Computed values

With SevenNet-l3i5 (machine-learned potential), we obtain for orthorhombic Ni5Cu7 [Cmmm, orthorhombic] a lowest optical phonon at the zone centre (negative if imaginary) of 77.20 cm⁻¹. Calculations on scheelite CaWO4 (+3% strain applied along the [001] axis) with GW (G0W0@PBE) yield a calculated smallest direct gap of 6.119 eV. Calculations on hexagonal VZnGa [P6_3/mmc, hexagonal] (external pressure of 3 GPa) with r²SCAN (remark: doubtful) yield a volume of 13.9 Å³ per atom. With r2SCAN+SOC, we obtain for orthorhombic Pd7PbSb2 [Fmmm, orthorhombic] a density of states within about 0.2 eV of the Fermi level of 0.304 states/eV per atom.